First-principles data

Zr₅SiN₈ (space group No. 166) / DFT (PBEsol) / elastic Debye temperature 518.4 K
TaNb₅Te₆ (space group No. 189) / DFT (r2SCAN) / density 9.029 g/cm³ / mean distance to the nearest neighbour 2.810 Å / lattice constant a 6.377 Å / lattice constant c 7.368 Å / mean distance from Nb to its 6 nearest neighbours 2.814 Å / mean distance from Ta to its 6 nearest neighbours 2.807 Å
Y₂CuO₂ (space group No. 139) / r2SCAN+D3(BJ) / density of states within about 0.2 eV of the Fermi level 0.197 states/eV per atom
In2Au4PBi (space group I4/mmm) / DFT (r2SCAN) / volume 22.3 Å³/atom
ScWO₄ (space group No. 65) / hybrid DFT (HSE06) / density of states within about 0.2 eV of the Fermi level 0.085 states/eV per atom
Mg₂PdNi (space group No. 123) / AM05 (remark: without LO-TO splitting) / highest zone-center phonon frequency 331 cm-1
ZnInGaSe₄ (space group No. 82) / hybrid DFT (HSE06) / calculated band gap 1.94 eV
BaMnGe (space group No. 129) / PBEsol+DMFT / largest lasting moment of a d shell in the paramagnet 3.549 μB / largest instantaneous moment of a d shell 3.695 μB
HfTaSi (space group No. 46), same cell size and shape as HfZrSi / BEEF-vdW / density of states within about 0.2 eV of the Fermi level 0.602 states/eV per atom
LaPtGe₃ (space group No. 107), +3% uniaxial deformation along [001] / DFT (r2SCAN) / volume 20.5 Å³/atom
MnAu₂Ga (space group No. 225), +2.4% uniaxial deformation along [110] / BLYP / density of states within about 0.2 eV of the Fermi level 0.421 states/eV per atom / mean Fermi velocity 7.536 10⁵ m/s / spin polarisation near the Fermi level -18.03 % / largest spin moment on one atom 3.974 μB
Sr2BN2I (space group R-3m) / M05 / calculated band gap 4.90 eV
SnZrGe2O7 (space group C2) / HSE06+BSE / binding energy of the lowest direct exciton 0.509 eV / energy of the lowest bright exciton 3.643 eV / refractive index at 589 nm with excitons 2.264
Al₄PAs₂Sb (space group No. 115) / DFT (r2SCAN) / mean electron effective mass 0.31 m_e
YSeI (space group No. 59), -2% (001) biaxial strain / MACE-MPA-0+D3(BJ) (machine-learned potential) / energy relative to the unstrained cell 6.290 meV/atom / mean in-plane stress, positive in tension -1.474 GPa
SiN (space group No. 58) / PET-OMat-S (machine-learned potential) / formation energy -0.89 eV/atom